With OFR2, we obtain for a neutral Ga vacancy (site 4 of 5) in SrAg3Ga9 [P-1] (26-atom cell, from the pure elements) (remark: doubtful: it includes the strain energy of another functional's geometry) an energy of formation of -0.18 eV.
With r2SCAN-L, we obtain for the neutral tantalum self-interstitial (Ta_i) in NbSi2TaY2 [No. 115] (supercell size: 24 atoms, reference: pure elements) (remark: doubtful: it includes the strain energy of another functional's geometry) an energy of formation of 4.75 eV.
Calculations on the neutral bismuth self-interstitial (Bi_i) in Bi2In6Ni [No. 157] (supercell size: 27 atoms, reference: pure elements) with r2SCAN meta-GGA (remark: doubtful: the cell, or its vacuum, may be too small for this result) yield an energy of formation of 0.14 eV.
With DFT (PBEsol), we obtain for a neutral Li interstitial in NaLa2IrO6 [P21/c] (40-atom cell, from the pure elements) an energy of formation of -1.33 eV.
With r2SCAN meta-GGA, we obtain for the neutral aluminum self-interstitial (Al_i) in Al4AsIn2N5 [No. 156] (supercell size: 48 atoms, reference: pure elements) (remark: doubtful) an energy of formation of 3.70 eV.
With r2SCAN+D3(BJ)-ATM, we obtain for a neutral zirconium-on-indium antisite defect (Zr_In) in C2InSiZr4 [No. 187] (supercell size: 32 atoms, reference: pure elements) an energy of formation of 1.30 eV.
With HSE06+D3(BJ), we obtain for a neutral sulfur vacancy defect (Vac_S) (site 5 of 6) in ordered SnS1.2Se0.8 [No. 156] (supercell size: 45 atoms, reference: pure elements) (remark: doubtful: it includes the strain energy of another functional's geometry) an energy of formation of 1.87 eV.
With MACE-MPA-0+D3(BJ) (machine-learned potential), we obtain for a neutral iodine-on-chlorine antisite defect (I_Cl) in Cl2I4Rb2Th [No. 12] (supercell size: 36 atoms, reference: pure elements) an energy of formation of 1.10 eV.
Calculations on a neutral tellurium-on-antimony antisite defect (Te_Sb) (site 4 of 5) in BiSb5Se2Te7 [No. 156] (supercell size: 45 atoms, reference: pure elements) with r2SCAN+D3(BJ) yield an energy of formation of 1.20 eV.
Calculations on a neutral copper vacancy defect (Vac_Cu) (4-fold site) in AgCu3Sb4Sr2 [No. 115] (supercell size: 30 atoms, reference: pure elements) with HSE06 hybrid DFT (remark: doubtful: it includes the strain energy of another functional's geometry) yield an energy of formation of 0.71 eV.
Calculations on a neutral copper vacancy defect (Vac_Cu) (site 1 of 2) in Cu3GeTe4 [No. 121] (supercell size: 32 atoms, reference: pure elements) with MACE-MPA-0 (machine-learned potential) yield an energy of formation of 0.64 eV.
With r2SCAN+D4, we obtain for a neutral tellurium vacancy defect (Vac_Te) (next to 4 Zn) in MgSe5Te2Zn6 [No. 160] (supercell size: 42 atoms, reference: pure elements) (remark: doubtful: it includes the strain energy of another functional's geometry) an energy of formation of 3.21 eV.
Calculations on the neutral scandium self-interstitial (Sc_i) in Br6MgSc2 [No. 12] (supercell size: 27 atoms, reference: pure elements) with PET-OMAD-S (machine-learned potential) (remark: doubtful: it includes the strain energy of another functional's geometry) yield an energy of formation of 1.62 eV.
With r2SCAN meta-GGA, we obtain for a neutral zirconium-on-nickel antisite defect (Zr_Ni) in Ni2PtZn3Zr3 [No. 157] (supercell size: 27 atoms, reference: pure elements) an energy of formation of 2.91 eV.
With HSE06 hybrid DFT, we obtain for a neutral carbon interstitial (C_i) in Ca2GaIn8 [No. 123] (supercell size: 33 atoms, reference: pure elements) (remark: doubtful: it includes the strain energy of another functional's geometry) an energy of formation of 2.63 eV.
Calculations on a neutral Ca vacancy in Na3Ca3InP4 [P63mc] (44-atom cell, from the pure elements) with r2SCAN meta-GGA yield an energy of formation of 4.38 eV.
With r2SCAN meta-GGA, we obtain for a neutral aluminum vacancy defect (Vac_Al) (site 5 of 5) in Al5CuTi4 [No. 156] (supercell size: 40 atoms, reference: pure elements) an energy of formation of 2.68 eV.
Calculations on a neutral arsenic vacancy defect (Vac_As) (site 4 of 4) in AlAs2Ga2Sb [No. 6] (supercell size: 24 atoms, reference: pure elements) with PBEsol+D3 (remark: doubtful: it includes the strain energy of another functional's geometry) yield an energy of formation of 3.27 eV.
With DFT (PBEsol), we obtain for a neutral hafnium-on-chromium antisite defect (Hf_Cr) in C5CrHfTi3 [No. 160] (supercell size: 40 atoms, reference: pure elements) an energy of formation of -1.46 eV.
Calculations on a neutral Ca vacancy in Ca2Zn4GeSi3 [P-4m2] (30-atom cell, from the pure elements) with HSE06 hybrid DFT (remark: doubtful: it includes the strain energy of another functional's geometry) yield an energy of formation of 2.78 eV.
With HSE06 hybrid DFT, we obtain for a neutral cesium vacancy defect (Vac_Cs) in CsCu3K2Sb2 [No. 166] (supercell size: 32 atoms, reference: pure elements) (remark: doubtful: it includes the strain energy of another functional's geometry) an energy of formation of 2.23 eV.
With HSE06 hybrid DFT, we obtain for a neutral oxygen interstitial (O_i) in ordered Hg0.5Zn0.5Se [No. 115] (supercell size: 32 atoms, reference: pure elements) an energy of formation of 0.22 eV.
With TM, we obtain for a neutral oxygen vacancy defect (Vac_O) (site 4 of 4) in bichromate of potash (K2Cr2O7) [No. 15] (supercell size: 44 atoms, reference: pure elements) (remark: doubtful: it includes the strain energy of another functional's geometry) an energy of formation of 3.04 eV.
With rev-vdW-DF2, we obtain for the neutral magnesium self-interstitial (Mg_i) in MgO3Sn2 [No. 59] (supercell size: 24 atoms, reference: pure elements) (remark: doubtful: it includes the strain energy of another functional's geometry) an energy of formation of -0.81 eV.